Calculated properties

yttrium copper silicide (YCuSi) (space group P6<sub>3</sub>/mmc, no. 194) by HSE06 → density of states within about 0.4 eV of the Fermi level 0.264 states/eV per atom
barium molybdenum telluride (BaMo<sub>6</sub>Te<sub>8</sub>) (space group R-3, no. 148), neutral tellurium-site vacancy (V<sub>Te</sub>) (4-fold site), 30-atom simulation cell by LDA (remark: doubtful: the average over energy may be far from the value at the Fermi level itself, and can even change the other way) → density of states within about 0.4 eV of the Fermi level 0.367 states/eV per atom